LiV2Os [F-43m] / DFT (r2SCAN) / largest site-resolved magnetic moment 1.61 μ_B / magnetisation μ0M 0.36 T / magnitude of the spin polarization at the Fermi level 31 % / energy gain of the FM state over the most stable alternative spin configuration 59 meV per magnetic atom
Pt7Cu2AgAlO2 [R3m] / r2SCAN+rVV10 (remark: the magnetic order is undecided) / largest site-resolved magnetic moment 0.08 μ_B / magnetisation μ0M 0.01 T / magnitude of the spin polarization at the Fermi level 3 % / energy gain of the FM state over the most stable alternative spin configuration 0.0 meV per magnetic atom